We ran rev-vdW-DF2 on the band of the Si-Si stretch of SiH2 bonded to two Si (mixed with the motion of the slab's own bonds; Si-Si stretch of SiH2 bonded to Si; one mode per cell) at the reacting site after the step Si2H6(g) → Si2H5* + H* (at the two atoms of one dimer (bare Si and bare Si)) on clean, 2×1-reconstructed (001) face of silicon (cell covering 2.4 square nanometres) (remark: not checked against measurements; the product may have lower forms) and found that its per-cell infrared absorption intensity for light polarized normal to the surface is 0.0 km/mol.
We ran r²SCAN+rVV10//rev-vdW-DF2 on CH₂_ads → CH_ads + H_ads on aluminum-terminated theta-phase CuAl₂(001) (remark: the same calculation in rev-vdW-DF2 missed its lab check; the surface itself rearranges) and found that its forward activation barrier from the adsorbed reactant is 1.60 eV.
We ran optB88-vdW//r²SCAN+rVV10 on the reaction [C5H7O2]* + HfCl4 → Cl* + [C5H7O2]HfCl3* at a full inhibitor layer of acetylacetone (enol) (bound by Hacac + OH* → C5H7O2* + H2O; 2.0 per nm²) on amorphous TiO2 with 4.1 OH per nm² (1.46 nm² cell) (remark: not checked against measurements; one patch of a glass that a learned potential made) and found that its energy of the adsorbed products relative to the separated reactants is -1.08 eV.
We ran DFT-PBEsol on wurtzite Al0.67Sc0.33N with B on 16.7% of the cation sites ((0001) film at 0% biaxial strain, one quasi-random Al24Sc16B8N48 cell) (remark: the same calculation in r2SCAN+rVV10 missed its lab check) and found that its high-frequency dielectric constant perpendicular to the c axis is 5.81 and its optical dielectric constant along the c-axis is 5.97.
We ran harmonic transition-state theory on rev-vdW-DF2 on the reaction Rh(CH2CHCHCH2)(Cp)* → Rh(Cp)* + CH2CHCHCH2* on Rh(211) (remark: this method missed its lab check on barriers; DFT didn't follow the whole path) and found that its log10 of the forward rate coefficient in s⁻¹ at 200 °C is 12.5, its log10 of the forward rate coefficient in s⁻¹ at 300 °C is 12.6, its log10 of the forward rate coefficient in s⁻¹ at 400 °C is 12.7, its log10 of the reverse rate constant in s⁻¹ at 300 °C, per site at unit coverages is 0.8 and its common logarithm of the reaction probability per molecule striking the surface from the gas at 300 °C is 0.0.
We ran HSE06 + transition-state theory with a kT/h prefactor on a Si dangling bond (backed by three C) near the interface of SiO2 on 4H-SiC(11-20) (0.8 Å into the 4H-SiC from interface 1, total charge 0, reaction: Si• + H2 → Si-H + H) (remark: one path at one site in one model; this method missed its lab check) and found that its log10 of the ZPE-corrected forward rate constant in s⁻¹ at 125 °C is 5.6 and its log10 of the ZPE-corrected forward rate constant in s⁻¹ at 400 °C is 8.8.
We ran a collision-limit estimate on ωB97M(2)//PBE0-D3(BJ) on the gas-phase reaction GeH3F → GeH3 + F (remark: not checked against measurements) and found that its log10 of an upper bound on the high-pressure rate constant in s⁻¹ at 200 °C is -40.6, its log10 of an upper bound on the high-pressure rate constant in s⁻¹ at 300 °C is -30.5 and its log10 of an upper bound on the high-pressure rate constant in s⁻¹ at 400 °C is -23.4.
We ran PBE0-D3(BJ) on r²SCAN+rVV10 geometries on one Ne atom in a-SiOC (9 at.% C, H-free, Si₄₂C₁₀O₆₄ supercell) (lowest-energy solute site in one amorphous cell, centred 2.92 Å from the nearest atom of the solute-free host, minimum solute–host separation r(Ne–O) = 2.93 Å) (remark: not checked against measurements; the glass is a bond-switching model) and found that its insertion energy (from the gas phase, negative when bound) is -0.07 eV.
We ran HSE06 on r²SCAN geometries on an O atom (bonded to 4 In; 3.88 Å from the defect) at an O vacancy holding two H (charge +2; as one H on metal and a hydroxyl; the missing O was bonded to 2 In and 2 Zn; nearest metals In at 2.0 Å, Zn at 2.1 Å, In at 2.7 Å, Zn at 3.3 Å and Zn at 3.4 Å) in a-In-Zn-O (cation ratio In:Zn = 2:1) (remark: such values missed their lab check; a learned potential made the glass; the sign means little, as η is near 1) and found that its ¹⁷O quadrupolar coupling constant C_Q is -2.24 MHz.
When the initial uptake of tetrakis(tert-butoxo)hafnium after the inhibitor acetylacetone (enol) (100 Pa; a full layer wherever it stays) on bare Cu(111) as against amorphous HfO₂ with 6.7 × 10¹⁴ OH/cm² (precursor partial pressure 10 Pa) is calculated with transition-state theory on rev-vdW-DF2//r²SCAN+rVV10 (no better than guessing on published processes) (remark: this method missed its lab check on sticking probabilities; first steps on ideal surfaces, not a film's selectivity; one patch of a glass that a learned potential made; the limits are for a further step that takes 1 s or no time; this approach missed its lab check on selectivity; uptake on Cu(111) may be too high; uptake on HfO2 may be too low), the lower limit of log10 r_uptake(Cu(111)) − log10 r_uptake(HfO₂) at 150 °C is 40.5, the lower limit of log10 r_uptake(Cu(111)) − log10 r_uptake(HfO₂) at 250 °C is 31.3, the orders of magnitude by which uptake on Cu(111) is faster than on HfO₂ at 150 °C, upper limit is 49.7 and the orders of magnitude by which uptake on Cu(111) is faster than on HfO₂ at 250 °C, upper limit is 41.7.
We ran r²SCAN+rVV10 on an N atom (in H9NSi3; bonded to 3 Si, and to Ti of the surface) of reacted trisilylamine (rearranged) on bare TiN(100) surface (at a coverage of 0.86/nm²) (remark: other products may be lower) and found that its shortest N–Si bond length is 1.73 Å, its longest N–Si bond length is 1.96 Å, its N(adsorbate)-Ti(surface) bond distance is 2.21 Å and its vertical position with respect to the top non-H surface atom prior to adsorption is 2.0 Å.
We ran RPBE ΔSCF on r²SCAN+rVV10 geometries on an F atom (bonded to Mo, and to W of the surface; one of 2 alike) of intact adsorbed MoF6 on pristine tungsten (110) substrate (at a coverage of 0.88/nm²) (remark: its lab check passed, but had no case like this; partly dissociated, with a bond stretched by over 18%; at best metastable, as a reacted form is lower) and found that its F 1s BE (vs. E_F, one-point calibration to experiment) is 684.38 eV.